DFT results

| Formula | System | Method | Remark | Hf–O distance for the scissile bond (attacked to departing atom) [Å] | d(Hf–H) between the attacked atom and the attacking atom from the molecule [Å] | H(attacking)–H(transferred) distance [Å] | O(leaving)–H(transferred) distance [Å] |
|---|---|---|---|---|---|---|---|
| amorphous Hf2Si2O5N2 | reaction Hf-O + H2 → Hf-H + H-O of one molecule with one Hf-O bond, at one 2.33 Å bond picked as typical, with the attacked Hf bonded to 5 O and 2 N, and the leaving O to 1 Si and 2 Hf at angles of 87° and 108° to the bond, in the product | r²SCAN+rVV10 | a learned potential made the glass; other bonds change too; the attacked bond doesn't fully break | 2.67 | 1.96 | 3.07 | 0.98 |